Simulation summary

DFT-r2SCAN predicts that amorphous indium hafnium oxide (In:Hf = 5:1 in atomic ratio) with interstitial hydrogen (EF − E_CBM = 0, Δμ = 0 with respect to ½H2) (remark: a learned potential made the glass; not checked against measurements) has a σEf at the most stable site, over samples, q = +1 of 0.15 eV and a standard deviation σ over samples of the formation energy E_f(q = -1) at each sample's most stable site, with q = -1 limited to hydride geometries of 0.11 eV. DD-PBE0 gives O-vacancy defect in an a-Ga-Zn-O film composition of Ga:Zn = 5:1 (atomic) (EF − E_CBM = 0, Δμ = 0 with respect to ½O2) (remark: a learned potential made the glass; not checked against measurements) a σEf at the most stable site, over samples, q = +2 of 0.21 eV.